Computed values

When an In atom (bonded to 6 O; 3.52 Å from the defect) at an O vacancy holding two H (charge +2; as one H on metal and a hydroxyl; the missing O was bonded to 2 In and 1 Ga; nearest metals Ga at 1.9 Å, In at 2.0 Å, In at 2.3 Å, Ga at 3.3 Å and Zn at 3.6 Å) in non-crystalline InGaZnO4 formed by cooling at 3 kelvin per picosecond is calculated with LAK on r²SCAN geometries (remark: such values missed their lab check, which had only other elements; a learned potential made the glass; the sign means little, as η is near 1), the nuclear quadrupole interaction constant C_Q(¹¹⁵In) is -139 MHz.